Simulation summary

Within LDA, nickel in Fm3̄m is found to have an electronic DOS in a window of about ±0.2 eV centered on the Fermi energy of 1.635 states/eV per atom, a ⟨vF⟩ of 2.923 10⁵ m/s, a spin polarization ratio near the Fermi energy of -78.44 %, a shear modulus (VRH average) of 108.3 GPa, a VRH-averaged elastic modulus E of 284.1 GPa and an elastic tensor component C11 of 337.6 GPa. Experimentally, it has a shear modulus of 80 GPa, a Young's modulus of 207 GPa (bulk) and a C11 of 250 GPa (298 K). HfWSe₅ in I4mm was studied in PBEsol, where its electronic DOS in a window of about ±0.2 eV centered on the Fermi energy equals 0.589 states/eV per atom. Within LDA, LiInOTe in Pmm2 (-0.8% biaxial strain in the (001) plane) is found to have an electronic DOS in a window of about ±0.2 eV centered on the Fermi energy of 0.234 states/eV per atom and a ⟨vF⟩ of 4.850 10⁵ m/s. Sr2N in R-3m was studied in PBE+D3(BJ), where its electronic DOS in a window of about ±0.2 eV centered on the Fermi energy equals 0.338 states/eV per atom and its ⟨vF⟩ equals 4.472 10⁵ m/s. BaZr₃O₆ in P4/mmm was studied in PBE+U, where its electronic DOS in a window of about ±0.2 eV centered on the Fermi energy equals 0.533 states/eV per atom. Sr₂ZrRuO₆ in I4/m (at 3 GPa) was studied in PBEsol, where its electronic DOS in a window of about ±0.2 eV centered on the Fermi energy equals 0.258 states/eV per atom, its spin polarization ratio near the Fermi energy equals -91.07 % and its largest on-site spin moment equals 1.384 μB. CrMoN₂ in P3m1 was studied in PBEsol, where its electronic DOS in a window of about ±0.2 eV centered on the Fermi energy equals 0.543 states/eV per atom. Cs₂CuAlI₆ in Fm3̄m was studied in LDA (remark: doubtful), where its electronic DOS in a window of about ±0.2 eV centered on the Fermi energy equals 0.151 states/eV per atom.